DFT results

At the optB86b-vdW level, the (11-20) surface of Be2Hf in P6/mmm (7.5 Å film) shows an electronic DOS in a window of about ±0.2 eV centered on the Fermi energy of 1.016 states/eV per atom.
According to DFT-HSE06, the orthorhombic LaIrAl (0 1 0) surface in Pnma (film 8.5 angstroms in thickness) has an E_vac − EF of 2.78 eV.
At the DFT-r2SCAN level, Si_Al (site 5 of 6) in trigonal ordered In0.125Ga0.125Al0.75N in P3m1 (with 4.17% silicon) shows a unit-cell parameter a of 3.161 Å, a c of 20.59 Å, an avg. dopant–NN distance (4 neighbors) of 1.800 Å and a volume change per atom of 0.038 %.
At the DFT-PBEsol level, V_O^× (site 4 of 4) in monoclinic KLa2TaO6 in C2/m (40-site supercell) shows a calculated maximum bandgap in the neighbourhood of the Fermi energy of 2.886 eV and a calculated energy of the lowest unoccupied state relative to the highest occupied state of 0.790 eV.
According to SevenNet-0 (machine-learned potential), Pd3AgCuAu3In4 in P3m1 has a C11 of 118.5 GPa, a C12 of 127.6 GPa, a C13 of 87.84 GPa, a C33 of 127.8 GPa, a C44 of 1.66 GPa and a highest Γ-point phonon frequency of the simulation cell of 157.1 1/cm.
At the DFT (LDA) level, Cl_N in B1 aluminum nitride (with 12.5% chlorine) shows a largest on-site spin moment of 0.000 Bohr magnetons.
At the HISS+SOC level, YAlN2 in Pna21 shows a calculated minimum direct band gap of 4.192 eV and a harmonic mean of the directional hole effective masses of 1.116 m0.
According to BLYP, cubic MgPdNiIn in F-43m has an electronic DOS in a window of about ±0.4 eV centered on the Fermi energy of 0.531 states/eV per atom, a Hill-averaged shear modulus GH of 26.99 GPa, a Young's modulus (Voigt–Reuss–Hill average) of 74.27 GPa, a C11 of 113.2 GPa, a C12 of 93.23 GPa and a C44 of 51.18 GPa.
According to DFT-HSE06, the (10-10) surface of SrAgIn in P-62m (13.5 Å film) has a calculated band gap of 0.00 eV.
At the r2SCAN+D3(BJ) level, rhombohedral Zn8BS9 in R3m (distant dopant pair) (remark: doubtful) shows a defect pairing energy (negative when pairing is favourable) of -0.249 eV.
According to HLE16, a (11-20)-oriented surface of rhombohedral cesium hexafluoroiodate(V) (CsIF6) in R-3 (film 4.1 angstroms in thickness) has an ionization energy of 9.98 eV.
At the LAK level, MgScGaSe4 in P222 shows an electron effective mass m* of 0.41 m0.
At the PBE0 level, Au_Cu in stannite Cu2CdGeTe4 (1 out of 8) shows a calculated energy of the lowest unoccupied state relative to the highest occupied state of 1.099 eV.
According to BEEF-vdW, the tetragonal Sr2Ti2Bi2OF2 (1 0 0) surface in I4/mmm (film 4.1 angstroms in thickness) has an ionization energy of 3.66 eV.
At the PET-OMat-S (machine-learned potential) level, a neutral Sc-on-Mg antisite (next to 1 Mg, 3 Sc and 12 Zn) in Mg3ScZn8 in P3m1 (36-atom cell, from the pure elements) shows a formation energy of -0.82 eV.
At the r2SCAN+rVV10 level, orthorhombic V3SiC in Cmcm shows a formation enthalpy of -0.67 eV/atom.
According to DFT (LDA), the rhombohedral MgVN2 (11-20) surface in R-3m (film 7.2 angstroms in thickness) has an electronic DOS in a window of about ±0.2 eV centered on the Fermi energy of 0.404 states/eV per atom, a spin polarisation of the electronic states near the Fermi level of 26.76 % and a largest on-site spin moment of 0.322 Bohr magnetons.
According to DFT-r2SCAN, Zr substituting for Ta in TaMo3 in P4/nmm (1 in 8) has a unit-cell parameter a of 3.182 Å, a c of 12.84 Å, an avg. dopant–NN distance (8 neighbors) of 2.822 Å and a volume change per atom of 0.562 %.
At the r2SCAN+rVV10 level, P_Ge in monoclinic Sr4GeTeI2 in P2/m (1 out of 4) shows a substitution energy of -1.52 eV.
At the DFT (LDA) level, orthorhombic Y3Ag2PdSi2Ge in Amm2 shows an electronic DOS in a window of about ±0.4 eV centered on the Fermi energy of 0.413 states/eV per atom.
According to DFT-r2SCAN, the monoclinic CaZnTeO5 (1 1 0) surface in C2/c (film 10.1 angstroms in thickness) has a CBM depth below vacuum of 3.71 eV.
According to DFT-PBEsol, Pt_Co in trigonal Zr6CoSi2 in P31m (1 out of 6) has a substitution energy of -1.23 eV.
According to vdW-DF3-opt1, the trigonal Cu3In2 (0001) surface in P-3m1 (film 5.4 angstroms in thickness) has an E_vac − EF of 4.37 eV.
At the r2SCAN+rVV10 level, the tetragonal Rb2MgCl2I2 (1 0 0) surface in I4/mmm (film 7.6 angstroms in thickness) shows a CBM depth below vacuum of 1.67 eV.